With PET-OMat-S (machine-learned potential), we obtain for tetragonal Si2SnGe (space group P-4m2, no. 115) a highest zone-center phonon frequency of the computed cell of 366.0 cm-1 and an enthalpy of mixing ΔH_mix from the F-43m end members SiSn and SiGe of 32.02 meV/atom.
With PW91, we obtain for zinc-blende SiGe a highest zone-center phonon frequency of the computed cell of 397.6 cm-1.
With MACE-MPA-0 (machine-learned potential), we obtain for orthorhombic LaAlO3 (space group Imma, no. 74) a highest zone-center phonon frequency of the computed cell of 715.9 cm-1.
With PET-OMAD-S (machine-learned potential), we obtain for hexagonal La2Ru6SiGe3 (space group P-6m2, no. 187) a highest zone-center phonon frequency of the computed cell of 403.4 cm-1 and an enthalpy of mixing ΔH_mix from the P6/mmm end members LaRu3Ge2 and LaRu3Si2 of 1.921 meV/atom.
Calculations on CdHg3I3Br5 (space group Pmm2) with MACE-MPA-0+D3(BJ) (machine-learned potential) yield a highest zone-center phonon frequency of the computed cell of 172.1 cm-1 and an enthalpy of mixing ΔH_mix from the Pmm2 end members CdHg3I8 and CdHg3Br8 of 6.187 meV/atom.
With DFT-PBE, we obtain for alpha-quartz GeO2 (space group P3_221, no. 154) a highest zone-center phonon frequency of the computed cell of 882.3 cm-1.
Calculations on tetragonal CrWMo2O12 (space group P4, no. 75) with MACE-MPA-0 (machine-learned potential) yield a highest zone-center phonon frequency of the computed cell of 1084 cm-1.
With DFT-PBE, we obtain for cubic Ag2S (space group Pn-3m, no. 224) a highest zone-center phonon frequency of the computed cell of 353.1 cm-1.
With GFN1-xTB (tight binding), we obtain for c-Si a highest zone-center phonon frequency of the computed cell of 439.8 cm-1.
Calculations on tetragonal CsKF2 (space group P4/mmm, no. 123) with DFT (r2SCAN) yield a highest zone-center phonon frequency of the computed cell of 211.2 cm-1.
With DFT-PBE, we obtain for In4AsN3 (space group P-43m) a highest zone-center phonon frequency of the computed cell of 442.9 cm-1 and an enthalpy of mixing ΔH_mix from the F-43m end members InAs and InN of 174.1 meV/atom.
With SevenNet-0 (machine-learned potential), we obtain for tetragonal Ti2SnSiO8 (space group I-4m2, no. 119) a highest zone-center phonon frequency of the computed cell of 899.2 cm-1.
Calculations on monoclinic SiGe5P8 (space group Pm, no. 6) with PET-OMAD-S (machine-learned potential) yield a highest zone-center phonon frequency of the computed cell of 472.3 cm-1.
Calculations on zinc-blende ZnS (space group F-43m) with PBE+U+D3(BJ) yield a highest zone-center phonon frequency of the computed cell of 324.7 cm-1.
With DFT-PBEsol, we obtain for tetragonal BaTiO3 (space group P4mm, no. 99) a highest zone-center phonon frequency of the computed cell of 758.9 cm-1.
Calculations on monoclinic BiSbTe3 (space group P2/m, no. 10) with PBE+D3(BJ) yield a highest zone-center phonon frequency of the computed cell of 159.5 cm-1 and an enthalpy of mixing ΔH_mix from the R-3m end members Bi2Te3 and Sb2Te3 of 1.710 meV/atom.
Calculations on tetragonal Si3Ge (space group P-4m2, no. 115) with Tersoff (force field) yield a highest zone-center phonon frequency of the computed cell of 517.9 cm-1 and an enthalpy of mixing ΔH_mix with respect to pure Fd-3m germanium and Fd-3m silicon of 5.782 meV/atom.
Calculations on rock-salt ScN with DFT (r2SCAN) yield a highest zone-center phonon frequency of the computed cell of 550.3 cm-1.
Calculations on CSi5 (space group Amm2) with PET-MAD-S 1.6 (machine-learned potential) yield a highest zone-center phonon frequency of the computed cell of 720.0 cm-1.
With MACE-MPA-0 (machine-learned potential), we obtain for a two-dimensional (2D) nanosheet of Ta3MoS8 a highest zone-center phonon frequency of the computed cell of 363.9 cm-1.
Calculations on Ba2CaZr3O9 (space group Amm2) with SevenNet-l3i5 (machine-learned potential) yield a highest zone-center phonon frequency of the computed cell of 760.4 cm-1.
With MACE-MPA-0 (machine-learned potential), we obtain for ZnCdNi4O8 (space group F-43m) a highest zone-center phonon frequency of the computed cell of 607.8 cm-1.
Calculations on monoclinic SnPbSi2Ge4 (space group Pm, no. 6) with DFT (r2SCAN) yield a highest zone-center phonon frequency of the computed cell of 379.3 cm-1 and an enthalpy of mixing ΔH_mix from the Amm2 end members SnSi3Ge4 and SnPb3Ge4 of 53.31 meV/atom.
Calculations on a two-dimensional (2D) nanosheet of AlB3N4 with DFT-PBEsol yield a highest zone-center phonon frequency of the computed cell of 1273 cm-1.
Calculations on tetragonal GeC3 (space group P-4m2, no. 115) with DFT-PBE yield a highest zone-center phonon frequency of the computed cell of 1012 cm-1.
Calculations on CsRbCl2 (space group P4/mmm) with MACE-MPA-0 (machine-learned potential) yield a highest zone-center phonon frequency of the computed cell of 129.7 cm-1 and an enthalpy of mixing ΔH_mix from the Pm-3m end members RbCl and CsCl of 9.047 meV/atom.
With DFT (r2SCAN), we obtain for rhombohedral BaScAlB2O7 (space group R3, no. 146) a highest zone-center phonon frequency of the computed cell of 1287 cm-1 and an enthalpy of mixing ΔH_mix from the R32 end members BaAl2B2O7 and BaSc2B2O7 of 3.917 meV/atom.
With PW91, we obtain for a two-dimensional (2D) nanosheet of AlF3 a highest zone-center phonon frequency of the computed cell of 729.0 cm-1.
With MACE-MPA-0 (machine-learned potential), we obtain for rhombohedral K2Sn2O3 a highest zone-center phonon frequency of the computed cell of 606.4 cm-1.
Calculations on LaLuO3 (space group Imma) with DFT-PBEsol yield a highest zone-center phonon frequency of the computed cell of 656.5 cm-1 and a hole effective mass mh* harmonically averaged over directions of 0.952 m_e.
With PET-MAD-S 1.6 (machine-learned potential), we obtain for orthorhombic Sc3AlInN5 (space group Imm2, no. 44) a highest zone-center phonon frequency of the computed cell of 711.6 cm-1.
With SevenNet-0 (machine-learned potential), we obtain for rhombohedral LaAlSe3 (space group R3c, no. 161) a highest zone-center phonon frequency of the computed cell of 419.1 cm-1.